Simulation summary

Ag₄CdHgSn₂S₄Se₄ in P1, at 3 GPa
functional: HSE06
volume: 25.1 Å³/atom

half-Heusler LiInGe
functional: r2SCAN
volume: 21.0 Å³/atom